Q: What does r2SCAN+rVV10 give for Mg4ZnSe5 (Cmc21, No. 36)?
A: The computed least direct gap is 3.02 eV.

Task: estimate the DFT (PBEsol) result for Sr8Bi5As (I-4).
Answer: bulk modulus 33 GPa

Q: What does HSE06 hybrid DFT give for lanthanum stannate (Fd-3m, No. 227)?
A: The computed least direct gap is 4.40 eV and the computed band gap with spin-orbit coupling is 4.39 eV.
Experiment gives La2Sn2O7 (Fd-3m) a band gap of 4.3 eV (pyrochlore).

Task: estimate the r2SCAN meta-GGA result for Hf6Sn2O (P4/mnc, No. 128).
Answer: volume 19.3 Å³/atom

Task: estimate the DFT (PBEsol) result for ZrGeO4 (I41/a) (temperature: 300).
Answer: lattice thermal conductivity along c at 300 K by the Boltzmann equation in PBEsol 8.44 W/(m K)

Task: estimate the r2SCAN meta-GGA result for the (010) surface plane of Au2AsP2 (C2/m, No. 12).
Answer: surface energy 0.79 J/m2

Task: estimate the r2SCAN, with independent particles result for YTiN2 (R-3m, No. 166).
Answer: film's extinction coefficient k at 193 nm 1.94, film's refractive index n at 193 nm 2.35 and thickness for an optical density of 3 at 193 nm 53 nm

Q: What does r2SCAN meta-GGA give for the (0001) surface plane of Pd4Cu3Al2 (P-3m1, No. 164)?
A: The surface energy is 1.66 J/m2.

Task: estimate the r2SCAN+rVV10 result for NiVTe2 (Pmna, No. 53).
Answer: volume 21.9 Å³/atom

Q: What does Boltzmann equation in r2SCAN+U give for pyrophanite (manganese(II) titanate) (R-3, No. 148)?
A: The share of the lattice thermal conductivity that is tunnelling between modes at 300 K by the Boltzmann equation in r2SCAN+U is 6.02 % and the mean width of the phonons, as a share of their frequency, in r2SCAN+U at 300 K is 2.5 %.

Task: estimate the Boltzmann equation in the hybrid HSE06 result for Sr2Ru3O8 (C2/m) (remark: without scattering by spins).
Answer: ratio of the best direction's lattice thermal conductivity to the worst's at 300 K by the Boltzmann equation in HSE06 1.58, lattice thermal conductivity in its worst direction at 300 K by the Boltzmann equation in HSE06 5.81 W/(m K) and mean lattice thermal conductivity in HSE06 at 300 K 7.8 W/(m K)

Task: estimate the r2SCAN+rVV10 result for Zn2Ge2As3P (C2, No. 5).
Answer: volume 21.6 Å³/atom

Q: What does r2SCAN meta-GGA give for Ti4NbC4 (I4/m)?
A: The magnetic moment is 0.00 μB/atom.

Task: estimate the Boltzmann equation in r2SCAN result for SrLaMnSbO6 (Pc, No. 7) (remark: without scattering by spins).
Answer: ratio of the best direction's lattice thermal conductivity to the worst's at 300 K by the Boltzmann equation in r2SCAN 1.29, lattice thermal conductivity in its worst direction at 300 K by the Boltzmann equation in r2SCAN 2.87 W/(m K) and mean lattice thermal conductivity in r2SCAN at 300 K 3.3 W/(m K)

Task: estimate the r2SCAN meta-GGA result for the (0001) surface of NbVGeC (P-3m1).
Answer: surface energy 2.30 J/m2

Q: What does HSE06 hybrid DFT give for Ho3NTe3 (P21/c, No. 14)?
A: The formation energy is -1.71 eV/atom.

Q: What does HSE06 hybrid DFT give for Ga2AlTe3 (C2/m)?
A: The computed band gap is 2.11 eV.

Task: estimate the r2SCAN meta-GGA result for α-cesium monoantimonide.
Answer: magnetic moment 0.00 μB/atom

Task: estimate the rev-vdW-DF2 result for imiterite (Ag2HgS2) (P21/c).
Answer: formation energy -0.10 eV/atom

Task: estimate the HSEsol result for digallium tritelluride (Cc, No. 9).
Answer: computed least direct gap 1.48 eV, density 5.66 g/cm³ and energy above competing phases -2 meV/atom
Experiment gives Ga2Te3 (sphalerite, F-43m) a density of 5.75 g/cm³.

Q: What does r2SCAN+rVV10 give for CaAu8Bi3 (R3m)?
A: The ratio of the second-greatest to the greatest of the three principal plasma energies is 0.93, the share of sunlight that a flat surface absorbs is 40 %, the transmittance of daylight through a film 10 nm thick is 17 %, the plasmonic quality −ε1/ε2 at 1550 nm is 0.00, the reflectance at 1550 nm is 63 % and the contrast of the reflectance between polarisations at 1550 nm is 4 points.

Task: estimate the AMSET without the carriers' screening of phonons (r2SCAN's bands fitted to HSE06's, with spin-orbit coupling) result for K2PbIn2O6 (C2/m, No. 12).
Answer: share of polar phonons in the pure crystal's scattering of electrons at 900 K 99 %, ratio of the best axis's peak power factor with electrons at 900 K by AMSET to the worst axis's at that doping 2.3, peak power factor with electrons at 900 K by AMSET along the best axis 2.6 μW/(cm K²), conductivity with 10¹⁹ electrons per cm³ at 900 K by AMSET 12 S/cm and mobility with 10¹⁹ electrons per cm³ at 900 K by AMSET 8 cm²/(V s)

Q: What does HSEsol give for GaAlSb2 (I-42d)?
A: The volume is 28.4 Å³/atom.

Q: What does isotropic Eliashberg theory in r2SCAN give for fcc indium (spin-orbit: if heavy)?
A: The superconducting temperature by isotropic Eliashberg theory in r2SCAN, with any correction for spin-orbit coupling is 5.7 K.